compound	symmetry	method	remark	energy of mixing from Ba and Sr in the Im-3m structure [meV/atom]
Ba3Sr	Fm-3m	PBE+D3	doubtful: it includes the strain energy of another functional's geometry	7.382